Simulation summary

Within r2SCAN meta-GGA, P substituting for Te (next to 3 Cd and 1 Zn) in CdZn4Se2Te3 in Cm (1 in 9) is found to have a substitutional energy of 1.07 eV.